an MFM capacitor at 0 V (ferroelectric: Pca21 ZrO₂ (111), both electrodes: Ni (111)) (6 cation planes thick, fcc Ni strained to fit the film, abrupt single-domain model, polarization counted from cubic fluorite) was studied in RPBE on r²SCAN+rVV10 geometries (remark: the same calculation in HSE06 missed its lab check), where its Φn (P pointing away from the interface) equals 1.31 eV, its φBn at the interface where P points from the film into the electrode equals 1.38 eV, its hole barrier Φh at the interface with negative bound polarization charge equals 2.61 eV and its hole barrier height for polarization directed toward the interface equals 2.54 eV.

a shorted capacitor of polar (Pca21) HfO2 (001) between Ag(111) electrodes (8 cation planes thick, fcc Ag strained to fit the film, abrupt single-domain model, polarization counted from cubic fluorite) was studied in HSE06 band edges on the r²SCAN+rVV10 line-up (remark: this method missed its lab check), where its Φn (P pointing away from the interface) equals 3.04 eV, its φBn at the interface where P points from the film into the electrode equals 2.70 eV, its hole barrier Φh at the interface with negative bound polarization charge equals 3.08 eV and its hole barrier height for polarization directed toward the interface equals 3.43 eV.

Within spin-polarized r²SCAN+rVV10 on geometries relaxed without spin, a shorted capacitor of tetragonal (P4mm) BaTiO3 (001) between Ni-ended NiAl(001) electrodes (16 cation planes thick, ending in TiO2 below and BaO above, CsCl-type NiAl strained to fit the film, abrupt single-domain model, polarized toward the top interface) (remark: the same calculation in HSE06 missed its lab check; a band edge is near the Fermi level in r2SCAN+rVV10, so carriers may spill into the film) is found to have a Φn (P pointing away from the interface) of 0.28 eV, a φBn at the interface where P points from the film into the electrode of 0.24 eV, a hole barrier Φh at the interface with negative bound polarization charge of 1.95 eV and a hole barrier height for polarization directed toward the interface of 1.99 eV.

a short-circuited Mo(110)/Hf₀.₅Zr₀.₅O₂(001)/Mo(110) capacitor with a polar Pca2_1 film (8 cation planes thick, ordered alloy, bcc Mo strained to fit the film, single domain, polarization counted from cubic fluorite, with Si in place of all the outermost cations at its top interface, polarized toward the top interface) was studied in r²SCAN+rVV10 (remark: the same calculation in HSE06 missed its lab check; an interface reacted), where its Φn (P pointing away from the interface) equals 1.52 eV, its φBn at the interface where P points from the film into the electrode equals 0.86 eV, its hole barrier Φh at the interface with negative bound polarization charge equals 3.07 eV and its hole barrier height for polarization directed toward the interface equals 3.73 eV.

tetragonal (P4mm) BaTiO₃(001) sandwiched between RuO₂-terminated SrRuO₃(001) electrodes under short-circuit conditions (21 cation planes thick, ending in BaO, cubic perovskite SrRuO3 strained to fit the film, abrupt single-domain model) was studied in RPBE on r²SCAN+rVV10 geometries (remark: the same calculation in HSE06 missed its lab check; sensitive to spin; a band edge is near the Fermi level in r2SCAN+rVV10, so carriers may spill into the film), where its Φn (P pointing away from the interface) equals 0.89 eV, its φBn at the interface where P points from the film into the electrode equals 0.11 eV, its hole barrier Φh at the interface with negative bound polarization charge equals 1.00 eV and its hole barrier height for polarization directed toward the interface equals 1.79 eV.

a short-circuited W(110)/Hf₀.₅Zr₀.₅O₂(001)/W(110) capacitor with a polar Pca2_1 film (8 cation planes thick, ordered alloy, bcc W strained to fit the film, abrupt single-domain model, polarization counted from cubic fluorite, with 1/6 O added for each outermost cation at its top interface, polarized away from the top interface) was studied in TASK on r²SCAN+rVV10 geometries (remark: the same calculation in HSE06 missed its lab check), where its Φn (P pointing away from the interface) equals 1.96 eV, its φBn at the interface where P points from the film into the electrode equals 2.26 eV, its hole barrier Φh at the interface with negative bound polarization charge equals 3.39 eV and its hole barrier height for polarization directed toward the interface equals 3.08 eV.

Within RPBE on r²SCAN+rVV10 geometries, a short-circuited NbN(111)/HfO₂(001)/NbN(111) capacitor with a polar Pca2_1 film and N-terminated electrodes (8 cation planes thick, rock-salt NbN strained to fit the film, abrupt single-domain model, polarization counted from cubic fluorite) (remark: the same calculation in HSE06 missed its lab check; an electrode reconstructed) is found to have a Φn (P pointing away from the interface) of 2.88 eV, a φBn at the interface where P points from the film into the electrode of 3.83 eV, a hole barrier Φh at the interface with negative bound polarization charge of 1.79 eV and a hole barrier height for polarization directed toward the interface of 0.84 eV.

Within TASK on r²SCAN+rVV10 geometries, a shorted capacitor of tetragonal (P4mm) PbTiO3 (001) between Pd(001) electrodes (17 cation planes thick, ending in TiO2, fcc Pd strained to fit the film, abrupt single-domain model) (remark: the same calculation in HSE06 missed its lab check; carriers spilled into the film in r2SCAN+rVV10, so barriers and fields reflect a pinned band edge, not the interface) is found to have a Φn (P pointing away from the interface) of 1.29 eV, a φBn at the interface where P points from the film into the electrode of 0.04 eV, a hole barrier Φh at the interface with negative bound polarization charge of 1.22 eV and a hole barrier height for polarization directed toward the interface of 2.47 eV.

wurtzite Al₀.₆₇Sc₀.₃₃N(0001) sandwiched between short-circuited Ti-terminated TiB₂(0001) electrodes (8 cation planes thick, ordered alloy with zigzag chains of the rarer cation, AlB2-type TiB2 strained to fit the film, abrupt single-domain model) was studied in TASK on r²SCAN+rVV10 geometries (remark: the same calculation in HSE06 missed its lab check; the electrode is strained by up to 6.8%; sensitive to spin), where its Φn (P pointing away from the interface) equals 0.78 eV, its φBn at the interface where P points from the film into the electrode equals 2.14 eV, its hole barrier Φh at the interface with negative bound polarization charge equals 3.29 eV and its hole barrier height for polarization directed toward the interface equals 1.93 eV.

Within LDA on r²SCAN+rVV10 geometries, a TiC(001)/P4mm-KNbO₃(001)/TiC(001) capacitor under short-circuit boundary conditions (17 cation planes thick, ending in KO, rock-salt TiC strained to fit the film, abrupt single-domain model) (remark: the same calculation in HSE06 missed its lab check; the electrode is strained by up to 8.1%; sensitive to the k-mesh; carriers spilled into the film in r2SCAN+rVV10, so barriers and fields reflect a pinned band edge, not the interface) is found to have a Φn (P pointing away from the interface) of 0.12 eV, a φBn at the interface where P points from the film into the electrode of -0.48 eV, a hole barrier Φh at the interface with negative bound polarization charge of 1.39 eV and a hole barrier height for polarization directed toward the interface of 1.99 eV.

Within HSE06 band edges on the r²SCAN+rVV10 line-up, a shorted capacitor of polar (Pca21) Hf0.5Zr0.5O2 (111) between N-ended MoN(0001) electrodes (6 cation planes thick, ordered alloy, NiAs-type MoN strained to fit the film, abrupt single-domain model, polarization counted from cubic fluorite) (remark: this method missed its lab check; the electrode is strained by up to 5.4%; an electrode reconstructed) is found to have a Φn (P pointing away from the interface) of 3.52 eV, a φBn at the interface where P points from the film into the electrode of 3.23 eV, a hole barrier Φh at the interface with negative bound polarization charge of 2.21 eV and a hole barrier height for polarization directed toward the interface of 2.50 eV.

Within r²SCAN+rVV10, a shorted capacitor of wurtzite Al0.67Sc0.33N (0001) between Al(111) electrodes (8 cation planes thick, ordered alloy with zigzag chains of the rarer cation, fcc Al strained to fit the film, abrupt single-domain model, with 1 N removed and 1 O added for each outermost cation at its top interface, polarized away from the top interface) (remark: the same calculation in HSE06 missed its lab check) is found to have a Φn (P pointing away from the interface) of 0.62 eV, a φBn at the interface where P points from the film into the electrode of 1.15 eV, a hole barrier Φh at the interface with negative bound polarization charge of 2.78 eV and a hole barrier height for polarization directed toward the interface of 2.26 eV.

Within PBEsol on r²SCAN+rVV10 geometries, a capacitor at V = 0 (film: wurtzite AlN (0001), both electrodes: NiAl (001) with Al termination) (8 cation planes thick, CsCl-type NiAl strained to fit the film, abrupt single-domain model) (remark: the same calculation in HSE06 missed its lab check; the electrode is strained by up to 6.0%) is found to have a Φn (P pointing away from the interface) of 1.45 eV, a φBn at the interface where P points from the film into the electrode of 2.31 eV, a hole barrier Φh at the interface with negative bound polarization charge of 2.80 eV and a hole barrier height for polarization directed toward the interface of 1.94 eV.

Within r²SCAN+rVV10, a short-circuited TiN(111)/Hf₀.₅Zr₀.₅O₂(001)/TiN(111) capacitor with a polar Pca2_1 film and Ti-terminated electrodes (8 cation planes thick, ordered alloy, rock-salt TiN strained to fit the film, abrupt single-domain model, polarization counted from cubic fluorite, with 1/6 O added for each outermost cation at its top interface, polarized toward the top interface) (remark: the same calculation in HSE06 missed its lab check; sensitive to spin) is found to have a Φn (P pointing away from the interface) of 0.87 eV, a φBn at the interface where P points from the film into the electrode of 0.85 eV, a hole barrier Φh at the interface with negative bound polarization charge of 3.72 eV and a hole barrier height for polarization directed toward the interface of 3.75 eV.

Within HSE06 band edges on the r²SCAN+rVV10 line-up, a capacitor at V = 0 (film: wurtzite Al₀.₇₅Sc₀.₂₅N (0001), both electrodes: TaN (111) with Ta termination) (8 cation planes thick, ordered alloy with zigzag chains of the rarer cation, rock-salt TaN strained to fit the film, abrupt single-domain model) (remark: this method missed its lab check; an electrode reconstructed) is found to have a Φn (P pointing away from the interface) of 1.78 eV, a φBn at the interface where P points from the film into the electrode of 2.03 eV, a hole barrier Φh at the interface with negative bound polarization charge of 3.26 eV and a hole barrier height for polarization directed toward the interface of 3.01 eV.

Within PBEsol on r²SCAN+rVV10 geometries, a shorted capacitor of wurtzite Al0.67Sc0.33N (0001) between Mo(110) electrodes (8 cation planes thick, ordered alloy with zigzag chains of the rarer cation, bcc Mo strained to fit the film, abrupt single-domain model, with 2/3 N added for each outermost cation at its top interface, polarized away from the top interface) (remark: the same calculation in HSE06 missed its lab check; an electrode reconstructed) is found to have a Φn (P pointing away from the interface) of 1.47 eV, a φBn at the interface where P points from the film into the electrode of 1.10 eV, a hole barrier Φh at the interface with negative bound polarization charge of 1.26 eV and a hole barrier height for polarization directed toward the interface of 1.64 eV.

Within PBEsol on r²SCAN+rVV10 geometries, a shorted capacitor of tetragonal (P4mm) BaTiO3 (001) between Pt(001) electrodes (21 cation planes thick, ending in BaO, fcc Pt strained to fit the film, abrupt single-domain model) (remark: the same calculation in HSE06 missed its lab check) is found to have a Φn (P pointing away from the interface) of 0.48 eV, a φBn at the interface where P points from the film into the electrode of 0.88 eV, a hole barrier Φh at the interface with negative bound polarization charge of 1.35 eV and a hole barrier height for polarization directed toward the interface of 0.95 eV.

Within HSE06 band edges on the r²SCAN+rVV10 line-up, tetragonal (P4mm) PbTiO₃(001) sandwiched between RuO₂-terminated SrRuO₃(001) electrodes under short-circuit conditions (13 cation planes thick, ending in PbO, cubic perovskite SrRuO3 strained to fit the film, abrupt single-domain model) (remark: this method missed its lab check; a band edge is near the Fermi level in r2SCAN+rVV10, so carriers may spill into the film) is found to have a Φn (P pointing away from the interface) of 1.70 eV, a φBn at the interface where P points from the film into the electrode of 0.64 eV, a hole barrier Φh at the interface with negative bound polarization charge of 1.15 eV and a hole barrier height for polarization directed toward the interface of 2.21 eV.

a wurtzite GaN(0001) slab between two RhAl(110) contacts held at equal potential (8 cation planes thick, CsCl-type RhAl strained to fit the film, abrupt single-domain model) was studied in LDA on r²SCAN+rVV10 geometries (remark: the same calculation in HSE06 missed its lab check; the electrode is strained by up to 7.4%; in GaN, electron barriers came out too high and hole barriers too low), where its Φn (P pointing away from the interface) equals 0.41 eV, its φBn at the interface where P points from the film into the electrode equals 1.08 eV, its hole barrier Φh at the interface with negative bound polarization charge equals 1.55 eV and its hole barrier height for polarization directed toward the interface equals 0.88 eV.

a thin-film AlN(0001) capacitor (wurtzite phase, LaO-terminated LaNiO₃(001) electrodes, short-circuited) (8 cation planes thick, cubic perovskite LaNiO3 strained to fit the film, abrupt single-domain model) was studied in r²SCAN+rVV10 (remark: the same calculation in HSE06 missed its lab check; an electrode reconstructed; a band edge is near the Fermi level in r2SCAN+rVV10, so carriers may spill into the film), where its Φn (P pointing away from the interface) equals 4.59 eV, its φBn at the interface where P points from the film into the electrode equals 0.17 eV, its hole barrier Φh at the interface with negative bound polarization charge equals 0.18 eV and its hole barrier height for polarization directed toward the interface equals 4.60 eV.

a capacitor stack at 0 V (film: wurtzite Al₀.₈₆Sc₀.₁₄N (0001), both electrodes: Ru (0001)) (8 cation planes thick, ordered alloy with zigzag chains of the rarer cation, hcp Ru strained to fit the film, abrupt single-domain model) was studied in r²SCAN+rVV10 (remark: the same calculation in HSE06 missed its lab check), where its Φn (P pointing away from the interface) equals 1.90 eV, its φBn at the interface where P points from the film into the electrode equals 2.23 eV, its hole barrier Φh at the interface with negative bound polarization charge equals 1.99 eV and its hole barrier height for polarization directed toward the interface equals 1.67 eV.

Within RPBE on r²SCAN+rVV10 geometries, a short-circuited SrVO₃(001)/ZrO₂(001)/SrVO₃(001) capacitor with a polar Pca2_1 film and SrO-terminated electrodes (8 cation planes thick, cubic perovskite SrVO3 strained to fit the film, abrupt single-domain model, polarization counted from cubic fluorite) (remark: the same calculation in HSE06 missed its lab check; the electrode is strained by up to 6.3%; sensitive to spin) is found to have a Φn (P pointing away from the interface) of 1.38 eV, a φBn at the interface where P points from the film into the electrode of 1.62 eV, a hole barrier Φh at the interface with negative bound polarization charge of 2.56 eV and a hole barrier height for polarization directed toward the interface of 2.32 eV.

Within PBEsol on r²SCAN+rVV10 geometries, a shorted capacitor of wurtzite Al0.67Sc0.33N (0001) between Rh(111) electrodes (8 cation planes thick, ordered alloy with zigzag chains of the rarer cation, fcc Rh strained to fit the film, abrupt single-domain model) (remark: the same calculation in HSE06 missed its lab check) is found to have a Φn (P pointing away from the interface) of 1.45 eV, a φBn at the interface where P points from the film into the electrode of 1.54 eV, a hole barrier Φh at the interface with negative bound polarization charge of 1.36 eV and a hole barrier height for polarization directed toward the interface of 1.28 eV.

an MFM capacitor at 0 V (ferroelectric: Pca21 Hf₀.₅Zr₀.₅O₂ (111), both electrodes: Al (111)) (6 cation planes thick, ordered alloy, fcc Al strained to fit the film, abrupt single-domain model, polarization counted from cubic fluorite) was studied in TASK on r²SCAN+rVV10 geometries (remark: the same calculation in HSE06 missed its lab check), where its Φn (P pointing away from the interface) equals 1.26 eV, its φBn at the interface where P points from the film into the electrode equals 1.37 eV, its hole barrier Φh at the interface with negative bound polarization charge equals 4.06 eV and its hole barrier height for polarization directed toward the interface equals 3.95 eV.

a shorted capacitor of tetragonal (P4mm) PbTiO3 (001) between Co-ended CoAl(001) electrodes (17 cation planes thick, ending in PbO, CsCl-type CoAl strained to fit the film, abrupt single-domain model) was studied in LDA on r²SCAN+rVV10 geometries (remark: the same calculation in HSE06 missed its lab check; sensitive to spin; carriers spilled into the film in r2SCAN+rVV10, so barriers and fields reflect a pinned band edge, not the interface), where its Φn (P pointing away from the interface) equals 0.53 eV, its φBn at the interface where P points from the film into the electrode equals -0.19 eV, its hole barrier Φh at the interface with negative bound polarization charge equals 1.09 eV and its hole barrier height for polarization directed toward the interface equals 1.81 eV.

(0001)-oriented wurtzite Al₀.₆₇Sc₀.₃₃N between shorted (111)-oriented copper electrodes (8 cation planes thick, ordered alloy with zigzag chains of the rarer cation, fcc Cu strained to fit the film, abrupt single-domain model) was studied in LDA on r²SCAN+rVV10 geometries (remark: the same calculation in HSE06 missed its lab check), where its Φn (P pointing away from the interface) equals 1.35 eV, its φBn at the interface where P points from the film into the electrode equals 1.06 eV, its hole barrier Φh at the interface with negative bound polarization charge equals 1.35 eV and its hole barrier height for polarization directed toward the interface equals 1.65 eV.

a short-circuited Ru(0001)/HfO₂(001)/Ru(0001) capacitor with a polar Pca2_1 film (8 cation planes thick, hcp Ru strained to fit the film, abrupt single-domain model, polarization counted from cubic fluorite) was studied in TASK on r²SCAN+rVV10 geometries (remark: the same calculation in HSE06 missed its lab check; the electrode is strained by up to 6.4%), where its Φn (P pointing away from the interface) equals 2.97 eV, its φBn at the interface where P points from the film into the electrode equals 3.25 eV, its hole barrier Φh at the interface with negative bound polarization charge equals 2.90 eV and its hole barrier height for polarization directed toward the interface equals 2.62 eV.

a capacitor at V = 0 (film: wurtzite Al₀.₆₇Sc₀.₃₃N (0001), both electrodes: TiN (111) with Ti termination) (16 cation planes thick, ordered alloy with zigzag chains of the rarer cation, rock-salt TiN strained to fit the film, abrupt single-domain model) was studied in PBEsol on r²SCAN+rVV10 geometries (remark: the same calculation in HSE06 missed its lab check; the electrode is strained by up to 5.6%), where its Φn (P pointing away from the interface) equals 0.48 eV, its φBn at the interface where P points from the film into the electrode equals 1.46 eV, its hole barrier Φh at the interface with negative bound polarization charge equals 2.38 eV and its hole barrier height for polarization directed toward the interface equals 1.39 eV.

a polar tetragonal (P4mm) PbTiO₃(001) slab between the (001) faces of two short-circuited silver electrodes (17 cation planes thick, ending in TiO2, fcc Ag strained to fit the film, abrupt single-domain model) was studied in LDA on r²SCAN+rVV10 geometries (remark: the same calculation in HSE06 missed its lab check; the electrode is strained by up to 5.0%; carriers spilled into the film in r2SCAN+rVV10, so barriers and fields reflect a pinned band edge, not the interface), where its Φn (P pointing away from the interface) equals 0.55 eV, its φBn at the interface where P points from the film into the electrode equals -0.49 eV, its hole barrier Φh at the interface with negative bound polarization charge equals 0.99 eV and its hole barrier height for polarization directed toward the interface equals 2.03 eV.

a shorted capacitor of wurtzite GaN (0001) between Pt(111) electrodes (8 cation planes thick, fcc Pt strained to fit the film, abrupt single-domain model) was studied in PBEsol in Quantum ESPRESSO on r²SCAN+rVV10 geometries (remark: the same calculation in HSE06 missed its lab check; in GaN, electron barriers came out too high and hole barriers too low), where its Φn (P pointing away from the interface) equals 1.15 eV, its φBn at the interface where P points from the film into the electrode equals 1.22 eV, its hole barrier Φh at the interface with negative bound polarization charge equals 0.78 eV and its hole barrier height for polarization directed toward the interface equals 0.71 eV.

Within PBEsol with a finer k-mesh on r²SCAN+rVV10 geometries, a shorted capacitor of polar (Pca21) Hf0.5Zr0.5O2 (111) between Co(0001) electrodes (6 cation planes thick, ordered alloy, hcp Co strained to fit the film, abrupt single-domain model, polarization counted from cubic fluorite) (remark: the same calculation in HSE06 missed its lab check) is found to have a Φn (P pointing away from the interface) of 1.39 eV, a φBn at the interface where P points from the film into the electrode of 1.38 eV, a hole barrier Φh at the interface with negative bound polarization charge of 2.63 eV and a hole barrier height for polarization directed toward the interface of 2.65 eV.

a shorted capacitor of polar (Pca21) HfO2 (001) between RhAl(110) electrodes (8 cation planes thick, CsCl-type RhAl strained to fit the film, abrupt single-domain model, polarization counted from cubic fluorite) was studied in RPBE on r²SCAN+rVV10 geometries (remark: the same calculation in HSE06 missed its lab check), where its Φn (P pointing away from the interface) equals 1.90 eV, its φBn at the interface where P points from the film into the electrode equals 2.26 eV, its hole barrier Φh at the interface with negative bound polarization charge equals 2.70 eV and its hole barrier height for polarization directed toward the interface equals 2.34 eV.